First-principles data

| compound | case | method | d_min(N_molecule–H_inhibitor) [Å] | height of the precursor Si atom above the topmost heavy atom of the undisturbed layer [Å] | Bader charge of the adsorbate [e] |
|---|---|---|---|---|---|
| clean W(110) | tris(dimethylamino)silane adsorbed on a full inhibitor layer of aniline (bound by aniline → C6H6N* + ½ H2; 2.7 per nm²), less one molecule per cell,, 1.48 nm² of surface per supercell | r2SCAN+rVV10 | 2.29 | 1.5 | -0.05 |